First-principles data

[r²SCAN+rVV10] tetragonal ZrAsTe in P4/nmm: ρ = 7.30 g cm⁻³, energy relative to the most stable decomposition products = 52 meV atom⁻¹, atomization energy per atom = 4.83 eV atom⁻¹, density of states at the Fermi level = 0.33 per eV per atom
[r²SCAN+rVV10 with independent particles and HSE06's gap, at 589 nm] Si3Cl4F4 in P1: Δn at 589 nm (for hν < direct Eg) = 0.226, n at 589 nm (for ħω < direct Eg) = 1.76
[PET-OMat, quasi-harmonic to first order (on a structure that the potential relaxed and DFT didn't)] cubic ZnNd in Pm-3m: αL (directional avg., 300 K, ML potential) = 15.1 ppm/°C, mean linear thermal expansion coefficient from 300 to 1000 K predicted by a machine-learning potential = 15.3 ppm/°C, thermodynamic Grüneisen parameter at room temperature computed with a machine-learned interatomic potential = 1.41, a-axis CTE at room temperature (MLIP) = 15.1 ppm/°C, MLIP-predicted axial thermal expansion coefficient αb at room temperature = 15.1 ppm/°C, thermal expansion coefficient along the c axis at room temperature from a machine-learned potential = 15.1 ppm/°C
[r²SCAN+rVV10] trigonal MnCl3 in P31: V/N = 22.1 Å^3/atom
[r²SCAN+rVV10] Li2BiInSe4 in I-4m2: V/N = 22.8 Å^3/atom
[r2SCAN] RbNa2BN2 in Immm: ΔHf = -0.50 eV atom⁻¹
[G0W0@r²SCAN] cubic K2CsSb in Fm-3m, start: r²SCAN: smallest vertical quasi-particle gap at the G₀W₀ level with an r²SCAN reference = 2.23 eV, minimum direct gap minus fundamental gap from G0W0 on top of r2SCAN = 0.00 eV; vs measured: band gap 1.0 eV (cubic, AlCu2Mn type, p-type)
[PBEsol] rhombohedral Os3RuLa2 in R-3m: magnetic moment per atom = 0.00 μ_B/atom